DFT results

Within HSE, HfSe2S (space group P21/m) is found to have a computed minimum vertical gap between the valence and conduction bands of 1.27 eV.

Li2HgSnTe4 (space group I-42m) was studied in derived from AMSET without the carriers' screening of phonons (r²SCAN's bands fitted to HSE06's, with spin-orbit coupling), and from the phonons' Boltzmann equation (r²SCAN+rVV10), where its dimensionless figure of merit at 600 K, optimized over hole concentration, with the phonon thermal conductivity scaled from 300 K equals 0.556.

Within r²SCAN with independent particles and r²SCANh's gap, at 589 nm, K2PbO3 (space group Cmc21) (gap: own, wavelength: 589, thickness: 500) is found to have a refractive index at 589 nm (for photon energies below the direct gap) of 1.98 and a Δn at 589 nm (for hν < direct Eg) of 0.117.

Within HSE, α-TeO2 (space group P41212) is found to have an εs of 19. Experimentally, it has a static permittivity of 23.4 (single crystal, 298 K).

Within r²SCAN+DMFT at 600 K with a fixed double counting, paramagnetic, from the conductivity under 0.5 eV, MAB phase Mn2AlB2 (space group Cmmm) is found to have an effective plasma frequency ωp from the DMFT optical spectral weight below 0.5 eV of 2.66 eV.

Within r²SCAN, the (100) surface of Mg2SnS4 (space group Pnma) is found to have an IP of 6.8 eV.

Within strained cells' stresses (r²SCAN+rVV10), chalcostibite CuSbS2 is found to have an AMSET input longitudinal modulus of 97 GPa.

Within PBEsol, for the best-conducting or the mean polarisation, Sc2Zr3N4 (space group P-3m1) (wavelength: 633, thickness: 10) (remark: above a zero of ε1 at 0.28 eV that is too damped to count) is found to have a lowest plasmon energy for the most conductive or the average polarisation of 14.14 eV.

Within HSE, SiAsS (space group P-1) is found to have a computed minimum vertical gap between the valence and conduction bands of 2.55 eV.

Within r²SCAN, the (101) surface of Tc3Co4Ge (space group I4/mmm) is found to have a surface energy of 2.5 J/m².

Within HSE, SnV2O6 (space group P42/mnm) is found to have a computed band-gap energy of 2.4 eV.

Ho3Mg8 (space group R-3m) was studied in r²SCAN+rVV10, where its avg. imaginary dielectric constant from band-to-band transitions (800–2500 nm) equals 37.9, its average 700–1350 nm optical absorption per particle volume for a small spherical nanoparticle in water equals 5.2 μm² per μm³ and its average 400–700 nm optical absorption per particle volume for a small spherical nanoparticle in water equals 17.5 μm² per μm³.

Al2(SeO4)3 (space group R-3) was studied in a fit to the RPA's screening (on r²SCAN's bands), where its inverse screening length equals 1.37 Å⁻¹.

TaAl (space group Cmmm) was studied in r²SCAN, from the Fermi surface, where its average plasma frequency equals 5.25 eV.

Within r²SCAN+rVV10, BaSc2Bi2O (space group P4/mmm) is found to have a modulus of elasticity in shear of 37 GPa and a Young's modulus (Y) of 91 GPa.

Within r²SCAN, Ti2SiC (space group P63/mmc) is found to have a spin polarization of the current (negative for minority spin) of 0.00 %, a smallest principal plasma frequency of 4.52 eV, a ħω_p (largest principal component) of 4.90 eV, a ρ × λ of 12.8 10⁻¹⁶ Ω m², a ρλ along the best axis of 12.6 10⁻¹⁶ Ω m² and a worst-axis ρλ product of 12.9 10⁻¹⁶ Ω m².

Within r²SCAN, PtSnS (space group P213) is found to have a mean atomic volume of 20 Å³ per atom.

Within r²SCAN, Ca2GeO4 (space group Imma) is found to have a max. principal κL (300 K, BTE, r2SCAN) of 9.11 W/m·K and a lattice thermal conductivity enhancement on isotopic purification at room temperature (r2SCAN) of 0.86 %.

K3Na(SO4)2 (space group P-3m1) was studied in r²SCAN+rVV10, where its magnetic moment per atom equals 0.0 μB/atom.

ThRe2Al10 (space group Cmcm) was studied in r²SCAN, where its mass density equals 6.66 g/cm³, its energy above the convex hull of competing phases equals -20 meV per atom, its atomization energy per atom equals 4.76 eV per atom and its Fermi-level density of states equals 0.49 per eV per atom.

Within r²SCAN, pyrite-type IrO2 is found to have a mass density of 12.78 g/cm³, an energy above the convex hull of competing phases of 82 meV per atom, an atomization energy per atom of 5.14 eV per atom and a Fermi-level density of states of 0.48 per eV per atom. Experiment gives IrO2 (P42/mnm) a density of 11.7 g/cm³. Experiment gives IrO2 (tetragonal, P42/mnm) a cohesive energy of 4.6736 eV per atom (0 K).

Within r²SCAN, Ni14AlSn (space group P4/mmm) (remark: the magnetic order is undecided) is found to have a magnetic moment per atom of 0.5 μB/atom.

LiThHg2 (space group Fm-3m) was studied in r²SCAN, where its mass density equals 11.06 g/cm³, its energy above the convex hull of competing phases equals -10 meV per atom, its atomization energy per atom equals 2.45 eV per atom and its Fermi-level density of states equals 0.52 per eV per atom.

Within r²SCAN, SbSe2 (space group C2/m) is found to have an E_form of -0.2 eV per atom.